DFT results

r2SCAN gives Sr$_{2}$TiVTe$_{6}$ [P$\bar{3}$m1, #164] a magnetic moment of 0.16 μB/atom.